First-principles data

## Sn2HfS6 (P-3m1)
PBE+D3(BJ) results
lowest Γ-point phonon frequency excluding acoustic modes (imaginary reported as negative): 20.45 cm⁻¹
mean electronic dielectric constant ε∞: 8.152
zero-frequency electronic refractive index (directional average): 2.855

## FeB3N4 (P-6m2)
GFN1-xTB (tight binding) results
lowest Γ-point phonon frequency excluding acoustic modes (imaginary reported as negative): -574.8 cm⁻¹

## ordered Sc0.25In0.25Al0.5N (I-4)
DFT-PBEsol results
lowest Γ-point phonon frequency excluding acoustic modes (imaginary reported as negative): 185.3 cm⁻¹
mean electronic dielectric constant ε∞: 6.023
zero-frequency electronic refractive index (directional average): 2.454
birefringence Δn (ne − no): -0.053

## ZnO (P42/mmc)
DFT-PBEsol results
lowest Γ-point phonon frequency excluding acoustic modes (imaginary reported as negative): 26.29 cm⁻¹

## BiAlO2Te (I4mm)
SevenNet-l3i5 (machine-learned potential) results
lowest Γ-point phonon frequency excluding acoustic modes (imaginary reported as negative): 81.80 cm⁻¹

## ZrPtGe (zirconium platinum germanide) (F-43m)
DFT-PBE results
lowest Γ-point phonon frequency excluding acoustic modes (imaginary reported as negative): 170.5 cm⁻¹
mean electronic dielectric constant ε∞: 17.82
zero-frequency electronic refractive index (directional average): 4.221
birefringence Δn (ne − no): 0.000

## Co3Cu intermetallic (P-6m2)
PET-OMat-S (machine-learned potential) results
lowest Γ-point phonon frequency excluding acoustic modes (imaginary reported as negative): 87.94 cm⁻¹

## Ga2BP3 (Cc)
DFT (LDA) results
lowest Γ-point phonon frequency excluding acoustic modes (imaginary reported as negative): 100.1 cm⁻¹
mean electronic dielectric constant ε∞: 11.08
zero-frequency electronic refractive index (directional average): 3.328

## FeCo2Ni intermetallic (P-6m2)
EAM (force field) results
lowest Γ-point phonon frequency excluding acoustic modes (imaginary reported as negative): 84.64 cm⁻¹

## InAuO (indium gold oxide) (P4/mmm)
SevenNet-0 (machine-learned potential) results
remark: doubtful: it relaxed to a cell whose proportions differ from the given one's by over 8%
lowest Γ-point phonon frequency excluding acoustic modes (imaginary reported as negative): -60.94 cm⁻¹

## ZrPtS4 (zirconium platinum sulfide), two-dimensional structure, +2% in-plane uniaxial strain perpendicular to the shortest lattice vector
DFT-PBEsol results
lowest Γ-point phonon frequency excluding acoustic modes (imaginary reported as negative): -132.3 cm⁻¹

## Ru6MoSi6 (ruthenium molybdenum silicide) (P6/mmm)
PET-OMat-S (machine-learned potential) results
lowest Γ-point phonon frequency excluding acoustic modes (imaginary reported as negative): -162.0 cm⁻¹

## Li2SiO3 (Cmc21), -0.8% biaxial strain in the (100) plane
DFT (LDA) results
lowest Γ-point phonon frequency excluding acoustic modes (imaginary reported as negative): 209.6 cm⁻¹
mean electronic dielectric constant ε∞: 2.749
zero-frequency electronic refractive index (directional average): 1.658
experimental value: unstrained Li2SiO3 (Cmc21): refractive index 1.604 (greatest principal value)

## Al2O3 (aluminum oxide) (R3m), +1.2% [0001] uniaxial strain
PET-MAD-S 1.6+D3(BJ) (machine-learned potential) results
lowest Γ-point phonon frequency excluding acoustic modes (imaginary reported as negative): 228.7 cm⁻¹

## B2 TiRu (Pm-3m), +3% [001] uniaxial strain
DFT-r2SCAN results
lowest Γ-point phonon frequency excluding acoustic modes (imaginary reported as negative): 216.9 cm⁻¹

## ordered Ge0.9Si0.1 (I-4m2)
DFT-PBEsol results
lowest Γ-point phonon frequency excluding acoustic modes (imaginary reported as negative): 61.05 cm⁻¹

## RuPdNiSi6 (I4mm)
SevenNet-0 (machine-learned potential) results
lowest Γ-point phonon frequency excluding acoustic modes (imaginary reported as negative): -45.90 cm⁻¹

## ordered CoGe0.5Si0.5 (P21), -1.2% [001] uniaxial strain
DFT-r2SCAN results
lowest Γ-point phonon frequency excluding acoustic modes (imaginary reported as negative): 123.1 cm⁻¹

## NiCo2Ge (Fm-3m)
DFT-PBEsol results
lowest Γ-point phonon frequency excluding acoustic modes (imaginary reported as negative): 173.6 cm⁻¹

## CuSnO3 (copper tin oxide) (Pca21)
MACE-MPA-0 (machine-learned potential) results
lowest Γ-point phonon frequency excluding acoustic modes (imaginary reported as negative): 81.15 cm⁻¹

## Fe7Pt8Pd intermetallic (Cmmm)
EAM (force field) results
lowest Γ-point phonon frequency excluding acoustic modes (imaginary reported as negative): 49.45 cm⁻¹

## YTe (yttrium telluride) (P-6m2)
DFT-PBEsol results
lowest Γ-point phonon frequency excluding acoustic modes (imaginary reported as negative): 161.3 cm⁻¹

## fluorite-type ScH2 (Fm-3m), +3% biaxial strain in the (001) plane, other dimensions held
DFT-PBEsol results
lowest Γ-point phonon frequency excluding acoustic modes (imaginary reported as negative): 939.9 cm⁻¹

## AgIn intermetallic (P4/mmm), (001) biaxial strain, ε = +2.4%
DFT-PBE results
lowest Γ-point phonon frequency excluding acoustic modes (imaginary reported as negative): 80.46 cm⁻¹

## CuPt-ordered In0.5Ga0.5As
DFT-PBE results
lowest Γ-point phonon frequency excluding acoustic modes (imaginary reported as negative): 51.11 cm⁻¹

## PbGeSSe (R3m)
vdW-DF-cx results
lowest Γ-point phonon frequency excluding acoustic modes (imaginary reported as negative): 62.51 cm⁻¹

## GaAl5N6 (gallium aluminum nitride) (P31m), (11-20) biaxial strain, ε = -2%
DFT-PBE results
lowest Γ-point phonon frequency excluding acoustic modes (imaginary reported as negative): 201.3 cm⁻¹
mean electronic dielectric constant ε∞: 4.679
zero-frequency electronic refractive index (directional average): 2.163

## ordered HfSi0.5Ge0.5 (Pmmm)
MACE-MPA-0 (machine-learned potential) results
lowest Γ-point phonon frequency excluding acoustic modes (imaginary reported as negative): 44.57 cm⁻¹

## MgCa2TeO6 (Fm-3m)
SevenNet-l3i5 (machine-learned potential) results
lowest Γ-point phonon frequency excluding acoustic modes (imaginary reported as negative): -209.8 cm⁻¹

## Pb2CGe (Pmn21)
PET-MAD-S 1.6 (machine-learned potential) results
lowest Γ-point phonon frequency excluding acoustic modes (imaginary reported as negative): 36.26 cm⁻¹

## CaCu2ZrSn2 intermetallic (R3m)
SevenNet-l3i5 (machine-learned potential) results
lowest Γ-point phonon frequency excluding acoustic modes (imaginary reported as negative): 81.79 cm⁻¹

## ordered In0.5Al0.5As0.5Sb0.5 (Pmm2), +1.2% [001] uniaxial strain
DFT-PBEsol results
lowest Γ-point phonon frequency excluding acoustic modes (imaginary reported as negative): 54.95 cm⁻¹